Computed values

r2SCAN meta-GGA gives a substitutional N atom complexed with the C interstitial (N_Si–C_i) in silicon (Si) (charge -1, C1 symmetry, local vibrational mode: the 3rd highest of 5) a harmonic vibrational frequency of 667 cm-1, a harmonic wavenumber for a supercell of 64 lattice sites with single-k-point sampling of 665 cm-1, a harmonic frequency ω with nitrogen-15 substituted for the defect's nitrogen-14 atom of 665 cm-1 and a vibrational frequency in the harmonic approximation with the defect's C labelled as ¹³C rather than ¹²C of 648 cm-1. r²SCAN+rVV10 gives a gain peak (mostly the O-H stretch of weakly hydrogen-bonded OH bonded to Si; the lower in wavenumber of 2 such) in the infrared difference spectrum (after less before, reacting groups only, field normal to the surface, 20 cm-1 line width) of the step O-H* + Si(nPr)Cl3 → O-Si(nPr)Cl2* + HCl on hydroxylated α-cristobalite SiO2(101) (single silanols, 4.9 OH/nm²) (1.6 nm² cell) (remark: such values missed their lab check in r2SCAN+rVV10; the product may have lower forms) a harmonic frequency of 3733 cm-1.